{"compound": "In6SbAs2P3", "space_group": "P31m", "system": "(10-10) surface, 13.0 Å film", "method": "r²SCAN", "ionisation energy [eV]": 5.15}
{"compound": "orthorhombic GeTiO4 (100)", "space_group": "#65", "system": "thickness t = 12.8 Å", "method": "LDA", "remark": "doubtful: it includes the strain energy of another functional's geometry", "surface formation energy [J m-2]": 0.85}
{"compound": "In3GaN4", "space_group": "P-43m", "method": "GGA-PBE", "remark": "doubtful: it includes the strain energy of another functional's geometry", "ΔEf [eV atom⁻¹]": 0.03}
{"compound": "rhombohedral CdCoO2", "space_group": "#166", "method": "GGA-PBEsol", "a-axis length [Å]": 3.052, "cell parameter along the c axis [Å]": 16.25}
{"compound": "monoclinic Ag3In2BiO6 (010)", "space_group": "#12", "system": "thickness t = 15.3 Å", "method": "GGA-PBEsol", "electron affinity (EA) [eV]": 3.56}
{"compound": "rhombohedral GeBi2Te4", "space_group": "#160", "system": "ultrathin sheet, 1-layer", "method": "rev-vdW-DF2", "remark": "doubtful", "electron affinity (EA) [eV]": 5.04}
{"compound": "orthorhombic Ti2MoSi6 (001)", "space_group": "#21", "system": "thickness t = 19.4 Å", "method": "r²SCAN", "surface formation energy [J m-2]": 2.07}
{"compound": "open-framework silicon (Si24)", "space_group": "#63", "system": "V_{Si}^{0} (site 1 of 3), 60-site supercell, all Δμ = 0 relative to the elemental phases", "method": "r²SCAN", "remark": "doubtful: it includes the strain energy of another functional's geometry", "formation enthalpy [eV]": 3.97}
{"compound": "orthorhombic titanium monoboride (001)", "space_group": "#62", "system": "thickness t = 9.1 Å", "method": "LDA", "vacuum work function [eV]": 3.90}
{"compound": "Sc3TaO7", "space_group": "C2221", "method": "r²SCAN", "remark": "doubtful: it includes the strain energy of another functional's geometry", "ΔEf [eV atom⁻¹]": -3.59}
{"compound": "CoNiSi4", "space_group": "P4/mmm", "system": "(101) surface, 6.2 Å film", "method": "GGA-PBE", "vacuum work function [eV]": 4.98}
{"compound": "trigonal PbHgTe2", "space_group": "#156", "system": "ultrathin sheet, 3 ML", "method": "r2SCAN+D3(BJ)", "remark": "doubtful: the k-mesh, or the interpolation on it, may be too coarse", "ionisation energy [eV]": 4.95}
{"compound": "rhombohedral yttrium oxide (0001)", "space_group": "#167", "system": "thickness t = 14.9 Å", "method": "GGA-PBEsol", "ionisation energy [eV]": 3.48}
{"compound": "hexagonal zirconium nitride", "space_group": "#194", "system": "Hf_{Zr}, 5.56% Hf doping", "method": "GGA-PBE", "density of states within about 0.4 eV of the Fermi energy [states/eV per atom]": 0.263}
{"compound": "orthorhombic ordered Cs0.5Rb0.5O", "space_group": "#59", "method": "rSCAN", "calculated band gap [eV]": 2.13}
{"compound": "CuI", "space_group": "P3m1", "system": "sheet, 4 layers", "method": "PBE+D3(BJ)", "remark": "doubtful", "ionisation energy [eV]": 4.73, "measured": "CuI (F-43m): ionisation energy = 5.2 eV"}
{"compound": "hexagonal ordered Ta0.5Nb0.5C", "space_group": "#187", "method": "r²SCAN", "remark": "doubtful: it includes the strain energy of another functional's geometry", "ΔEf [eV atom⁻¹]": -0.61}
{"compound": "rhombohedral ordered Ga0.5Al1.5NAs", "space_group": "#160", "system": "S_{N} (next to 3 Al and 1 Ga), 1/8 substitution", "method": "GGA-PBEsol", "density of states within about 0.4 eV of the Fermi energy [states/eV per atom]": 0.146}
{"compound": "monoclinic Cd5HgS3Se3", "space_group": "#6", "method": "GGA-PBE", "Se–neighbour distance averaged over the 4 closest atoms [Å]": 2.677}
{"compound": "hexagonal ordered GaSe0.5S0.5", "space_group": "#187", "method": "HSE", "calculated largest energy gap near the Fermi level [eV]": 1.929, "calculated HOMO-LUMO gap [eV]": 1.929}
{"compound": "trigonal NiCu2Al3", "space_group": "#164", "method": "EAM (force field)", "atomic volume [Å3/atom]": 13.8}
{"compound": "monoclinic ordered Ta0.25Nb0.75P", "space_group": "#5", "method": "r²SCAN", "calculated HOMO-LUMO gap [eV]": 0.000}
{"compound": "trigonal InGa2SbAs2 (11-20)", "space_group": "#156", "system": "thickness t = 8.6 Å", "method": "r²SCAN", "ionisation energy [eV]": 5.06}
{"compound": "monoclinic Mn2Nb2O7", "space_group": "#12", "method": "r2SCAN+rVV10", "remark": "not the ground state", "net magnetic moment μ [μ_B/atom]": 0.91}